Simulation summary

[RPBE] N at the Σ17 (530)[001] symmetric tilt grain boundary in bcc W, one solute atom per 0.88 nm² (remark: only its sign in r2SCAN was checked against measurements): Rice-Wang change in the work of separation per solute atom (negative if embrittling) (solute at its most stable site on either fracture surface) = -1.41 eV
[HSE06 on r2SCAN geometries] amorphous In-Zn mixed oxide with a molar In-to-Zn ratio of 2:1, In atom (with a share of the trapped electrons; neighbours O at 2.08, 2.18, 2.24 and 2.50 Å; nearest metal In at 2.88 Å; 1.33 Å from the defect) at an O vacancy (charge 0; the missing O was bonded to 3 In; nearest metals In at 1.3 Å, In at 1.7 Å, In at 3.4 Å, Zn at 3.5 Å and In at 3.5 Å) (remark: such values missed their lab check, which had only other elements; a learned potential made the glass; the structure isn't a minimum in HSE06; it may ionize in a larger cell; includes a lasting rearrangement of the glass): quadrupole coupling C_Q of ¹¹⁵In = -273 MHz, field-gradient asymmetry η = 0.33
[r2SCAN] additional O atom in a-Ru₅₀Ti₅₀, mean of the supercells, without zero-point correction (remark: not checked against measurements; a learned potential made the glass): solution energy at the most stable site (per atom, from triplet O2 gas) = -4.43 eV
[ωB97M-V/SMD//B3LYP-D4] HF₂⁻-mediated Ga–N bond scission in the GaN model cluster GaCl₂(H₂O)-NHGa(OH)₂(H₂O) in water, 3 added explicit waters, c(etchant) = 1 mol/L, via initial addition of the new group to the metal (remark: this method missed its lab check; the change with temperature is unreliable; the metal has fewer neighbors than in many solids, so may react far more easily than its film; the metal may hold too few waters; ωB97M-V's barriers on metals are below measured ones; forms with a further bridge, which can be much lower, were left out): Gibbs energy barrier at 80 °C (largest rise from the reactants or any minimum reached first) = 50.2 kJ/mol, log10 of the Eyring rate per bond in s⁻¹ (80 °C, 1 mol/L of etchant) = 5.4
[DD-PBE0 on HSE06 geometries] zircon-type HfSiO₄, P–B complex (P_Si–B_Si), charge -1, spin 1/2, about C1 symmetry, nucleus: Si with 4 O at 1.62 to 1.63 Å, 5.49 Å from the atom with the most spin (remark: this charge is never the stable one; the isotropic part lacks core polarization): isotropic ²⁹Si hyperfine coupling a = -1.65 MHz, axial ²⁹Si hyperfine coupling b (A∥ = a + 2b) = -0.21 MHz
[rev-vdW-DF2] CH₃CH₂I* → CH₂CH₂I* + H* on ethylbenzene-precovered Mo(110) (1.7 molecules/nm²), 1.75 nm² cell, PhEt: ethylbenzene (remark: this method missed its lab check on clean surfaces' barriers; the layer rearranges into a higher form than its reference, and a lower one may exist; the search may have missed a lower arrangement of the layer; the clean surface's value is doubtful; the saddle is mainly another motion than the bond's breaking; a reactant or product has no intact minimum; the clean surface's cell may differ in width; further bonds break past the saddle): energy of the transition state less that on the clean surface, both relative to the gas = 0.32 eV
[optB88-vdW//rev-vdW-DF2] Ir(CH₂CHCH₂)(CO)₃* → Ir(CH₂CHCH₂)(CO)₂* + CO* on Ir(100) (remark: this method puts whole depositions too far uphill): reaction energy (each species adsorbed separately) = -0.43 eV
[rev-vdW-DF2] clean Ge(001)-2×1, band of the wag of SiH2 bonded to Ge and Si (mixed with the twist of SiH2 bonded to Ge and Si; rock of SiH3 bonded to Si; one mode per cell) at the reacting site after the step Si2H6(g) → Si2H5* + H* (at neighbouring atoms of two dimers in one row (bare Ge and bare Ge)), 2.6 nm² cell (remark: not checked against measurements; the product may have lower forms): infrared intensity (per cell, field normal to the surface) = 15 km/mol
[PBEsol] a 5-atom Pt cluster on bare wurtzite ZnO(10-10), lowest form found, unreacted with the surface (remark: the same calculation in r2SCAN+rVV10 missed its lab check; the intact adatom is only metastable; rests on an intact structure that is metastable against reacting with the surface): energy to detach one atom as an isolated adatom = 2.26 eV
[HSE06 ΔSCF on r2SCAN geometries] periclase (MgO), vacancy–Ga complex (V_O–Ga_Mg), charge +1, atom: Ga with 5 O at 2.13 to 2.22 Å, part of the defect (remark: such values missed their lab check, which had only other elements): core-level Ga 2p binding-energy shift (relative to Ga on Mg's site at charge +1) = -0.63 eV
[HSE06 on r2SCAN geometries] amorphous In-Ga mixed oxide with a molar In-to-Ga ratio of 3:1, O atom (bonded to 4 In at 2.14 to 2.25 Å), undefected host, quenched structure no. 6 (remark: such values missed their lab check; a learned potential made the glass): quadrupole coupling C_Q of ¹⁷O = -2.07 MHz
[r2SCAN+rVV10] perovskite CaTiO3 with 1 Nd for Ca and 1 Al for Ti in 8 formula units, one quasi-random cell, stress-free, space group P1 (remark: not checked against measurements; 4f levels left out): share of O in the valence band edge = 0.95, share of Ti in the conduction band edge = 0.94, share of O in the conduction band edge = 0.05